compound; case; functional; remark; lower bound on log₁₀(r_TiSi2(001)/r_SiO2) at 150 °C; lower bound on log₁₀(r_TiSi2(001)/r_SiO2) at 250 °C; log10 of the TiSi2(001)/SiO2 uptake rate ratio, upper limit, at 150 °C; log10 of the TiSi2(001)/SiO2 uptake rate ratio, upper limit, at 250 °C
TiSi2(001) (C54, bare) vs. SiO2 (amorphous, 4.1 OH/nm²); "initial uptake of tricarbonyl(trimethylenemethane)ruthenium after the inhibitor butylphosphonic acid (100 Pa; a layer with a one-molecule gap in each cell wherever it stays), precursor at 10 Pa"; transition-state theory on r2SCAN+rVV10 (no better than guessing on published processes); "this method missed its lab check on sticking probabilities; first steps on ideal surfaces, not a film's selectivity; one patch of a glass that a learned potential made; the limits are for a further step that takes 1 s or no time; the reference surface relaxed to a lower form; the slab has a lower form; this approach missed its lab check on selectivity; uptake on SiO2 may be too high; uptake on TiSi2(001) is rough"; -1.8; -1.5; -0.4; -0.5